Formula  Symmetry  Theory  Result
cubic strontium calcium phosphide Sr$_{2}$Ca$_{6}$P  Fm$\bar{3}$m  r2SCAN meta-GGA  V$_{zz}$(Sr) 0.00 ×10²¹ V/m²; V$_{zz}$(Ca) -2.79 ×10²¹ V/m²; η$_{Q}$(Ca) 0.00; absolute value of eQV_zz/h at the calcium nucleus 2.75 MHz; highest pure quadrupole resonance frequency of calcium 0.589 MHz; V$_{zz}$(P) 0.00 ×10²¹ V/m²
Rh2IrAl8  Cm  r2SCAN meta-GGA  V$_{zz}$(Ir) -15.9 ×10²¹ V/m²; η$_{Q}$(Ir) 0.95; absolute value of eQV_zz/h at the iridium nucleus 314 MHz; highest pure quadrupole resonance frequency of iridium 179 MHz
orthorhombic gadolinium platinum germanide GdPtGe$_{2}$  Immm  r2SCAN meta-GGA  V$_{zz}$(Pt) 7.35 ×10²¹ V/m²; η$_{Q}$(Pt) 0.93
tetragonal Zr-Au-In compound Zr$_{3}$AuIn$_{2}$  P4/mmm  r2SCAN meta-GGA  V$_{zz}$(Au) -18.1 ×10²¹ V/m²; η$_{Q}$(Au) 0.00; absolute value of eQV_zz/h at the gold nucleus 240 MHz; highest pure quadrupole resonance frequency of gold 120 MHz
monoclinic BaPbHgO$_{2}$I$_{2}$  Cm  r²SCAN+rVV10  V$_{zz}$(Hg) -59.6 ×10²¹ V/m²; η$_{Q}$(Hg) 0.16; absolute value of eQV_zz/h at the mercury nucleus 557 MHz; highest pure quadrupole resonance frequency of mercury 280 MHz
tetragonal Ba-Mg-Pt-Sn compound BaMgPt$_{2}$Sn  I$\bar{4}$m2  r2SCAN meta-GGA  V$_{zz}$(Pt) 22.5 ×10²¹ V/m²; η$_{Q}$(Pt) 0.73
rhombohedral lanthanum osmium chloride La$_{7}$OsCl$_{12}$  R$\bar{3}$  r²SCAN+rVV10  V$_{zz}$(Os) -23.5 ×10²¹ V/m²; η$_{Q}$(Os) 0.04; absolute value of eQV_zz/h at the osmium nucleus 489 MHz; highest pure quadrupole resonance frequency of osmium 245 MHz
trigonal gold niobium telluride AuNb$_{2}$Te$_{4}$  P3m1  r²SCAN+rVV10  V$_{zz}$(Au) -17.4 ×10²¹ V/m²; η$_{Q}$(Au) 0.00; absolute value of eQV_zz/h at the gold nucleus 230 MHz; highest pure quadrupole resonance frequency of gold 115 MHz
cubic yttrium nickel gold oxide YNi$_{4}$Au$_{3}$O$_{12}$  Im$\bar{3}$  r²SCAN+U  V$_{zz}$(Au) -12.1 ×10²¹ V/m²
monoclinic La$_{2}$Ir$_{2}$Si$_{2}$B  C2/m  r2SCAN meta-GGA  V$_{zz}$(Ir) -6.28 ×10²¹ V/m²; η$_{Q}$(Ir) 0.97
orthorhombic Eu-Rh-Ir-Sn compound Eu$_{2}$RhIrSn$_{4}$  Amm2  r2SCAN meta-GGA  V$_{zz}$(Ir) -11.1 ×10²¹ V/m²; η$_{Q}$(Ir) 0.58; absolute value of eQV_zz/h at the iridium nucleus 218 MHz; highest pure quadrupole resonance frequency of iridium 115 MHz
AuSb2  Pnnm  r²SCAN+rVV10  V$_{zz}$(Au) -5.88 ×10²¹ V/m²; η$_{Q}$(Au) 0.18; absolute value of eQV_zz/h at the gold nucleus 77.8 MHz; highest pure quadrupole resonance frequency of gold 39.1 MHz
La2AuN  No. 62  r²SCAN+rVV10  V$_{zz}$(Au) -11.4 ×10²¹ V/m²; η$_{Q}$(Au) 0.81; absolute value of eQV_zz/h at the gold nucleus 151 MHz; highest pure quadrupole resonance frequency of gold 83.3 MHz
monoclinic yttrium platinum germanide Y$_{2}$Pt$_{2}$Ge  C2/c  r2SCAN meta-GGA  V$_{zz}$(Pt) 34.5 ×10²¹ V/m²; η$_{Q}$(Pt) 0.33
monoclinic potassium silver mercury bromide KAgHgBr$_{5}$  C2/c  r²SCAN+rVV10  V$_{zz}$(Ag) -5.36 ×10²¹ V/m²
hexagonal Ca-Pt-In compound CaPt$_{2}$In  P6$_{3}$/mmc  r2SCAN meta-GGA  V$_{zz}$(Pt) -8.30 ×10²¹ V/m²; η$_{Q}$(Pt) 0.00
Ba2IrPdGe  P4/nmm  r2SCAN meta-GGA  V$_{zz}$(Ir) 0.73 ×10²¹ V/m²; η$_{Q}$(Ir) 0.00; absolute value of eQV_zz/h at the iridium nucleus 14.5 MHz; highest pure quadrupole resonance frequency of iridium 7.24 MHz
tetragonal Ti$_{2}$Mn$_{2}$CoIrSi$_{2}$  P$\bar{4}$m2  r2SCAN meta-GGA  V$_{zz}$(Ir) 1.81 ×10²¹ V/m²; η$_{Q}$(Ir) 0.00; absolute value of eQV_zz/h at the iridium nucleus 35.7 MHz; highest pure quadrupole resonance frequency of iridium 17.8 MHz
orthorhombic Mo-Cr-Ru-Pt compound MoCrRuPt  Pmmm  r2SCAN meta-GGA  V$_{zz}$(Pt) -8.15 ×10²¹ V/m²; η$_{Q}$(Pt) 0.06
monoclinic copper mercury bromide Cu$_{2}$HgBr$_{6}$  C2/c  r²SCAN+U+rVV10  V$_{zz}$(Hg) -15.9 ×10²¹ V/m²; η$_{Q}$(Hg) 0.01
tetragonal Y-Ti-Ta-Ir compound YTiTaIr$_{2}$  I$\bar{4}$m2  r2SCAN meta-GGA  V$_{zz}$(Ir) -18.5 ×10²¹ V/m²; η$_{Q}$(Ir) 0.31
monoclinic Sr-Ir-Au compound Sr$_{6}$IrAu  C2/m  r²SCAN+rVV10  V$_{zz}$(Ir) -1.15 ×10²¹ V/m²; η$_{Q}$(Ir) 0.82; absolute value of eQV_zz/h at the iridium nucleus 22.6 MHz; highest pure quadrupole resonance frequency of iridium 12.5 MHz; V$_{zz}$(Au) -6.03 ×10²¹ V/m²; η$_{Q}$(Au) 0.24
tetragonal V-Ir-Al compound VIrAl$_{2}$  P4/mmm  r2SCAN meta-GGA  V$_{zz}$(Ir) 3.18 ×10²¹ V/m²; η$_{Q}$(Ir) 0.00
K4Ce3AgS8  R-3m  r²SCAN+rVV10  V$_{zz}$(Ag) 2.83 ×10²¹ V/m²; η$_{Q}$(Ag) 0.00